First-principles data

[GGA-PBEsol] W2Mo (Fmmm), (001) surface, 20.2 Å film (remark: doubtful: it includes the strain energy of another functional's geometry): surface energy = 3.48 J m⁻²